| Crystal | Space group | Functional | Computed E_g (direct) [eV] | Isotropic shear modulus μ (Hill approximation) [GPa] | Hill-averaged Young's modulus [GPa] | C11 [GPa] | C12 [GPa] | C13 [GPa] |
|---|---|---|---|---|---|---|---|---|
| CaSWO₆ | P3 | DFT-HSE06 | 4.497 | 24.66 | 64.16 | 105.2 | 51.42 | 32.11 |